Simulation summary

Task: estimate the HSE06 result for Ta3 Te4 (P6₃/m, #176).
Answer: calculated band gap 0.0 eV

Task: estimate the BEEF-vdW result for Ge2 In8 S1 Sb4 Se1 (Amm2, #38) (remark: doubtful: it includes the strain energy of another functional's geometry).
Answer: ΔEf -0.1 eV atom⁻¹

Q: What does LDA give for a neutral Vac_V center (site 1 of 5) in Al3 Mn1 V12 (Pmmm, #47) (relative to the pure elements, supercell of 32 atoms) (remark: doubtful: it includes the strain energy of another functional's geometry)?
A: The formation energy E_f is 3.5 eV.

Q: What does r2SCAN give for a Br_O center (site 2 of 2) in CaIrO3-type MgSiO₃ (1 out of 36)?
A: The a-axis lattice constant is 2.728 Å, the lattice parameter b is 9.300 Å, the length of lattice vector c is 6.757 Å, the average distance from the dopant site to its 2 nearest neighbors is 2.309 Å and the relative change in mean atomic volume is 5.487 %.

Q: What does PBEsol give for a neutral Hᵢ center in double perovskite Ba₂MgUO₆ (supercell size: 40 atoms)?
A: The largest host-atom relaxation distance is 0.488 Å.

Q: What does r2SCAN give for Ge5 Si1 Ta3 (C2, #5)?
A: The volume is 16 A^3/atom.

Q: What does LDA give for Ag1 Cu1 Pt6 Zn1 (Fmm2, #42) (remark: doubtful: it includes the strain energy of another functional's geometry)?
A: The ΔE_mix vs. Fmmm Pt₆Cu₂Zn and Fmmm Pt₆Ag₂Zn is 15.87 meV/atom.

Task: estimate the rVV10 result for a two-dimensional crystal of Cr1 I1 Se1 (P2₁/m, #11) (2L).
Answer: conduction band minimum below the vacuum level 4.5 eV

Task: estimate the HSE06 result for the Pd3 Te2 (110) surface (Cmcm, #63) (film thickness 7.4 Å).
Answer: work function Φ 4.8 eV

Q: What does r2SCAN give for the (11-20) surface of Hf3O (P6322) (5.5 Å film)?
A: The average nearest-neighbour interatomic distance is 2.238 Å, the separation of the film's two opposite outermost atomic planes is 4.313 Å and the shortest nearest-neighbor distance is 2.068 Å.

Q: What does r2SCAN give for the (11-20) surface of In3Cu2Co2Sb3 (P3m1) (8.3 Å film)?
A: The work function Φ is 4.5 eV.

Task: estimate the r2SCAN result for a neutral V_Al center in Al3 Ge2 Ni1 Sr3 (P31m, #157) (supercell size: 27 atoms).
Answer: average nearest-neighbor outward relaxation at the defect site 0.250 Å and largest host-atom relaxation distance 0.437 Å

Q: What does HSE06 give for a neutral V_O center (4-fold site) in Al4 Ba1 O8 Sr1 (P-31m, #162) (relative to the pure elements, supercell of 42 atoms)?
A: The formation energy E_f is 6.4 eV.

Q: What does BEEF-vdW give for the Mo3 Ti2 (11-20) surface (R-3m, #166) (film thickness 13.2 Å)?
A: The work function Φ is 4.7 eV.

Task: estimate the PBEsol+DMFT result for a (10-10) thin film of In2 Rh2 Sn1 (thickness t ≈ 8 Å (ordered-cell indices), Al substitution at the outermost In sites).
Answer: largest long-lived d-shell local moment in the paramagnetic state 0.041 μ_B, maximum equal-time d-shell moment 1.129 μ_B and quasiparticle mass enhancement 1/Z 1.072

Q: What does PBEsol give for Ga2 Ni3 Sc1 (P6₃/mmc, #194) (remark: without LO-TO splitting)?
A: The highest-frequency Γ mode without LO–TO splitting is 258 1/cm.